Computed values

compound & symmetry & case & method & electronic density of states near the Fermi level (within about 0.2 eV) [states/eV per atom] \\
\hline
WMoTe$_4$ & Pmn2$_1$, #31 & atomically thin sheet, 1 layer & DFT-LDA & 0.203 \\